Simulation summary

Fe2Co3Ni3 (#2) by DFT (r2SCAN) → net magnetic moment 1.65 μB per atom
MnBiVO5 (P1) by DFT (PBEsol) → largest spin moment on one atom 3.976 μB
Co5Ag3 (P1), Cd substituting for Ag (next to 6 Ag and 6 Co), 1 in 12 by hybrid DFT (HSE06) (remark: doubtful: the cells may be in different spin or electronic states, so their differences needn't come from the stated change) → density of states within about 0.4 eV of the Fermi level 0.265 states/eV per atom, spin polarisation near the Fermi level -17.67 %, net spin moment of the cell 39.75 μB, largest spin moment on one atom 2.226 μB
Ca4BiSb3O14 (C2/m) by hybrid DFT (HSE06) → formation energy -2.09 eV per atom
Eu2RuH6(110) surface (#225), 5.2 Å thin film by hybrid DFT (HSE06) → electron affinity 1.81 eV
LaRhSn2 (Cmcm) by DFT (r2SCAN) → volume 24.9 Å³ per atom
SrCaNiZn (R3m), (11-20) surface, 4.2 Å film by hybrid DFT (HSE06) → density of states within about 0.2 eV of the Fermi level 0.367 states/eV per atom
Mn4AuC2As(11-20) surface (#187), 7.4 Å thin film by hybrid DFT (HSE06) → net magnetic moment 1.67 μB per atom